LAK on r2SCAN geometries predicts that an O atom (bonded to 1 In and 2 Ga; 2.74 Å from the defect) at an O vacancy holding two H (charge 0; as two H on metals; the missing O was bonded to 1 In and 2 Ga; nearest metals Ga at 1.8 Å, In at 2.2 Å, Ga at 2.4 Å, Ga at 3.4 Å and Ga at 3.8 Å) in amorphous In-Ga-Zn-O (In:Ga:Zn = 2:3:1) (remark: such values missed their lab check; a learned potential made the glass; the sign means little, as η is near 1) has an electric quadrupole coupling constant C_Q of the O-17 nucleus of 3.94 MHz. r2SCAN ΔSCF on r2SCAN+rVV10 geometries gives an Al atom (bonded to 2 C, and to F of the surface) of intact adsorbed AlEt3 on fluorinated (1̄11) face of monoclinic-phase HfO₂ carrying 18.3 fluorine atoms per square nanometer (surface concentration Γ = 0.76 nm⁻²) (remark: not checked against measurements; the surface is metastable, as it has a lower form; partly dissociated, with a bond stretched by over 18%; a bond of the surface opens) an Al 2p3/2 binding energy shift with respect to Al bound to 3 C in gas-phase triethylaluminum of 1.23 eV, an initial-state part of the Al 2p3/2 shift (relative to Al bonded to 3 C in gaseous AlEt3) of 2.28 eV and a final-state (screening) part of the Al 2p3/2 shift (relative to Al bonded to 3 C in gaseous AlEt3) of -1.05 eV. r2SCAN+rVV10 gives the band of the O-H stretch of OH bonded to Si (one mode per cell) at the reacting site after the step O-HfCl3* + MeNH2 → O-HfCl2(NHMe)* + HCl (earlier: HfCl4 binds at O-H and loses Cl as HCl) on hydroxylated (101) face of α-cristobalite SiO₂ with 4.9 OH nm⁻² present as single silanols (supercell cross-section 1.6 nm²) (remark: such values missed their lab check in r2SCAN+rVV10; the product may have lower forms) a ν̃_harm of 3828 1/cm, an anharmonic frequency (Morse estimate) of 3643 1/cm and a harmonic band position after H → D exchange of 2788 1/cm. RPBE//rev-vdW-DF2 gives CH₃CHCHC* dissociation into CH₃CCHC* + H* on ScSi(010) (Sc/Si termination, c < a < b setting) (remark: not checked against measurements) an energy of reaction with all species adsorbed separately of -0.06 eV. RPBE//rev-vdW-DF2 gives ScCp2Cl adsorbed on Al/Sc-terminated Al3Sc(111) precovered with 3.4 CH3CH(CH2)CH3 per nm² (cell cross-section 2.03 nm^2) (remark: the same calculation in rev-vdW-DF2 missed its lab check on clean surfaces; it binds differently on the clean surface) a weakening of adsorption relative to the clean surface (positive if weaker) of 1.51 eV. r2SCAN+rVV10 predicts that the reaction F* + BF2* → BF3 (ligand's removal by a reducing agent's fragment; following BF3 → BF2* + F*; the grafted B is bonded to one Pt of the surface) on bare Pt(111) facet (periodic surface cell, 1.07 nm²) (remark: not checked against measurements; its electronic state is in doubt; the saddle may be that of another motion) has an energy barrier of 0.15 eV, a reverse reaction barrier relative to the adsorbed product state of 1.38 eV and a max(E_j − E_i) over all states i and later states j of the reaction path, including the desorbed state of 0.34 eV. DFT-HSE06 predicts that substitutional C on the O site near the a-SiO₂/a-InGaZnO₄ interface, model 2 (at a depth of 1.7 Å in amorphous SiO₂ from interface 1) (remark: one site in one model; includes a wider rearrangement of the stack; an unsure charge correction; this method missed its lab check) has a thermodynamic charge-state transition energy (+4/+1) measured from the valence band top of amorphous InGaZnO₄ of 1.97 eV. rev-vdW-DF2 predicts that Co(CH₂CHCH)(CO)₃/CoSi₂(110) with mixed Co/Si termination has a minimum adsorbate–surface Co–Si distance of 2.44 angstrom, a shortest bond from adsorbate Co to surface Co of 2.62 angstrom, a minimum adsorbate–surface C–Si distance of 1.93 angstrom, a minimum adsorbate–surface C–Co distance of 1.84 angstrom, a minimum adsorbate–surface O–Si distance of 1.87 angstrom and a r_max(Co–C), adsorbate-internal bonds of 2.15 angstrom.